DFT results

AgCu3Al6 (P3m1), Zn substituting for Cu (site 1 of 3), 1 in 12
functional: vdW-DF-C09
density of states within about 0.4 eV of the Fermi level: 0.296 states/eV per atom

TiRu2NiAl2 (P4mm, tetragonal), hafnium-for-titanium substitution (Hf_Ti), 1 in every 4 substituted
functional: HSE06 hybrid DFT
density of states within about 0.4 eV of the Fermi level: 0.261 states/eV per atom

MgAgSe2O6 (C2/m, monoclinic), bismuth-for-selenium substitution (Bi_Se), 1 in every 6 substituted
functional: AM05
remark: doubtful: the average over energy may be far from the value at the Fermi level itself, and can even change the other way
density of states within about 0.4 eV of the Fermi level: 0.291 states/eV per atom

CaLa4Ag5 (P4/mmm, tetragonal)
functional: r2SCAN+SOC
density of states within about 0.4 eV of the Fermi level: 0.868 states/eV per atom

Sc8C3Se3O (R-3m, rhombohedral)
functional: DFT (PBEsol)
density of states within about 0.4 eV of the Fermi level: 0.407 states/eV per atom

YScTi2V2Ir4 (C222, orthorhombic)
functional: HSE06 hybrid DFT
density of states within about 0.4 eV of the Fermi level: 0.534 states/eV per atom
shear modulus (Hill average): 51.35 GPa
Young's modulus (Hill average): 140.7 GPa
highest zone-centre vibration of the computed cell: 363.4 cm⁻¹
Poisson's ratio (Hill average): 0.370
longitudinal speed of sound in a polycrystal: 4.943 km/s

B11 TiAg
functional: DFT (PBEsol)
density of states within about 0.4 eV of the Fermi level: 0.574 states/eV per atom

TiNbMoGa (P4mm, tetragonal), neutral titanium on the niobium site (Ti_Nb), 32-atom host supercell
functional: TASK
density of states within about 0.4 eV of the Fermi level: 0.450 states/eV per atom

ScRh2PtB (P2/m, monoclinic), silver-for-platinum substitution (Ag_Pt), 1 in every 6 substituted
functional: HSEsol
density of states within about 0.4 eV of the Fermi level: 0.225 states/eV per atom

epsilon-Ti2N (P42/mnm)
functional: r2SCAN meta-GGA
density of states within about 0.4 eV of the Fermi level: 0.467 states/eV per atom

ZrNbAlC (P-3m1, trigonal)
functional: DFT-LDA
density of states within about 0.4 eV of the Fermi level: 0.398 states/eV per atom

Pd5AgSi (P4/mmm, tetragonal), gold-for-palladium substitution (Au_Pd) (12-fold site), 1 in every 20 substituted
functional: DFT (PBEsol)
density of states within about 0.4 eV of the Fermi level: 0.507 states/eV per atom

LiUFe4P4 (Cmmm, orthorhombic), sulfur-for-phosphorus substitution (S_P) (site 1 of 2), dopant: S, 25%
functional: r2SCAN meta-GGA
density of states within about 0.4 eV of the Fermi level: 0.696 states/eV per atom

ZrTi3V8 (P3m1, trigonal), hafnium-for-titanium substitution (Hf_Ti) (next to 1 Ti, 12 V and 3 Zr), 1 in every 9 substituted
functional: r2SCAN+SOC
density of states within about 0.4 eV of the Fermi level: 1.687 states/eV per atom

Ca3YNi8 (Cm), neutral Ca-on-Ni antisite (site 2 of 4), 36-atom cell
functional: DFT-LDA
density of states within about 0.4 eV of the Fermi level: 0.784 states/eV per atom

Nb3Se4 (P63/m, hexagonal), rhodium-for-niobium substitution (Rh_Nb), dopant: Rh, 16.7%
functional: WC
density of states within about 0.4 eV of the Fermi level: 0.515 states/eV per atom

L21 HfCu2Al
functional: SOGGA
density of states within about 0.4 eV of the Fermi level: 0.297 states/eV per atom

Nb2Pd9Bi (P4/mmm, tetragonal)
functional: DFT (PBEsol)
density of states within about 0.4 eV of the Fermi level: 0.730 states/eV per atom

NbW3 (Fm-3m, cubic), neutral niobium on the tungsten site (Nb_W) (next to 4 Nb and 4 W), 32-atom host supercell
functional: LAK
density of states within about 0.4 eV of the Fermi level: 0.401 states/eV per atom

1T-NbS2 (P-3m1, trigonal), vanadium-for-niobium substitution, 1 in every 9 substituted
functional: rVV10
density of states within about 0.4 eV of the Fermi level: 0.518 states/eV per atom
spin polarisation near the Fermi level: 1.84 %
largest spin moment on one atom: 1.340 μB

AgCu3 (C2/m, monoclinic), palladium-for-copper substitution (Pd_Cu) (next to 4 Ag and 8 Cu), dopant: Pd, 8.33%
functional: WC
density of states within about 0.4 eV of the Fermi level: 0.299 states/eV per atom

Sc5SbBi4 (Immm, orthorhombic)
functional: HSE06 hybrid DFT
density of states within about 0.4 eV of the Fermi level: 0.133 states/eV per atom

Ti5Fe4Ga (P4/mmm, tetragonal), neutral gallium monovacancy (V_Ga), 40-atom host supercell
functional: DFT (PBEsol)
density of states within about 0.4 eV of the Fermi level: 0.639 states/eV per atom

ScNbGe (I4/mmm, tetragonal), neutral scandium monovacancy (V_Sc), 30-atom host supercell
functional: r2SCAN meta-GGA
density of states within about 0.4 eV of the Fermi level: 0.760 states/eV per atom

BaCaO20 (I4/mmm, tetragonal)
functional: r2SCAN+D3(BJ)
density of states within about 0.4 eV of the Fermi level: 0.825 states/eV per atom

Ni3Sn2 (C2/m, monoclinic), aluminum-for-tin substitution (Al_Sn) (6-fold site), 1 in every 12 substituted
functional: r2SCAN meta-GGA
density of states within about 0.4 eV of the Fermi level: 0.525 states/eV per atom

Ca4Cd3Ag (Im-3m)
functional: DFT (PBEsol)
density of states within about 0.4 eV of the Fermi level: 0.693 states/eV per atom
shear modulus (Hill average): 17.70 GPa
Young's modulus (Hill average): 45.86 GPa
highest zone-centre vibration of the computed cell: 191.0 cm⁻¹
energy of mixing from CaAg and CaCd in the Pm-3m structure: 12.64 meV/atom
Poisson's ratio (Hill average): 0.295

Si3C (P-6m2, hexagonal), oxygen-for-carbon substitution (O_C), 1 in every 8 substituted
functional: BEEF-vdW
density of states within about 0.4 eV of the Fermi level: 0.098 states/eV per atom

NpAl3 (Pm-3m, cubic), zirconium-for-neptunium substitution (Zr_Np), 1 in every 8 substituted
functional: HSE06 hybrid DFT
remark: not the ground state
density of states within about 0.4 eV of the Fermi level: 0.560 states/eV per atom
spin polarisation near the Fermi level: 42.67 %
net spin moment of the cell: 26.65 μB
largest spin moment on one atom: 3.502 μB

Nb12MoAl3 (Pmmm, orthorhombic), mercury-for-aluminum substitution (Hg_Al) (site 1 of 2), 1 in every 6 substituted
functional: HSE06 hybrid DFT
density of states within about 0.4 eV of the Fermi level: 0.736 states/eV per atom

SrPdNiSb2 (P4/nmm, tetragonal)
functional: MS2
density of states within about 0.4 eV of the Fermi level: 0.530 states/eV per atom

Ca6Al2O (C2/m, monoclinic), nitrogen-for-oxygen substitution (N_O), 1 in every 4 substituted
functional: r2SCAN+D3(BJ)
density of states within about 0.4 eV of the Fermi level: 0.735 states/eV per atom